1. Ga3As2Bi (space group I-4m2): DFT-LDA (remark: doubtful) shear modulus (Hill average) 32.56 GPa, Young's modulus (Hill average) 82.76 GPa, elastic constant C11 108.7 GPa, elastic constant C12 28.40 GPa, elastic constant C13 43.70 GPa, elastic constant C33 93.15 GPa
2. Al2NiO4 spinel: GGA-PBEsol shear modulus (Hill average) 55.45 GPa, Young's modulus (Hill average) 152.6 GPa, elastic constant C11 237.1 GPa, elastic constant C12 189.2 GPa, elastic constant C44 96.22 GPa, largest spin moment on one atom 1.562 μB
3. Li7NbO6 (space group R3): GGA-PBEsol shear modulus (Hill average) 58.66 GPa, Young's modulus (Hill average) 146.7 GPa, elastic constant C11 162.0 GPa, elastic constant C12 61.89 GPa, elastic constant C13 63.81 GPa
4. Ge2Pt6Si (space group P-6): MACE-MPA-0 (machine-learned potential) shear modulus (Hill average) 21.52 GPa, Young's modulus (Hill average) 62.22 GPa, elastic constant C11 220.2 GPa, elastic constant C12 201.5 GPa, elastic constant C13 168.1 GPa, elastic constant C33 208.3 GPa